| formula | space group | theory | remark | volume per atom [A^3/atom] |
|---|---|---|---|---|
| SbScF6 | R-3 | PET-MAD-S 1.6+D3(BJ) (machine-learned potential) | doubtful: it relaxed to a cell whose proportions differ from the given one's by over 8% | 15.2 |
| KRb2BP2 | No. 139 | r2SCAN meta-GGA | - | 35.6 |
| Co2NiGa | F-43m | r2SCAN meta-GGA | - | 11.6 |
| Ba4Ge2SeS7 | P1 | DFT (PBEsol) | - | 27.1 |
| Ir2GaAl | No. 123 | r2SCAN meta-GGA | - | 13.6 |
| ReB | Pnma | HSE06 hybrid DFT | - | 10.1 |
| KNa5H4F2 | Cmmm | vdW-DF-cx | - | 15.5 |
| SrNiCuGa | R3m | DFT (PBEsol) | - | 19.5 |